DFT results

formula; symmetry; system; theory; remark; result
amorphous HfO2 with 6.7 OH groups/nm²; -; "surface Hf atom (bonded to 7 O; 2.6 Å below the adsorbate-free surface's top heavy atom) beside intact adsorbed Sn(NMe2)4, coverage 0.84 per nm²"; r²SCAN on r²SCAN+rVV10 geometries; "one small patch, and a learned potential made the glass; at best metastable, as a reacted form is lower; a bond of the surface opens"; "Bader charge of Hf (ground state) 2.65 e; Bader charge of Hf (with the core hole, counting its charge) 2.80 e"
HfZrO4; Pc; Ge on Hf's site, polar orthorhombic phase, Hf and Zr in alternate (001) planes, charge 0, atom: Hf with 7 O at 2.01 to 2.30 Å, 3.7 Å from the defect; DFT (r2SCAN); -; "Bader charge of Hf (ground state) 2.66 e; change in the Bader charge of Hf (from the perfect crystal) -0.01 e"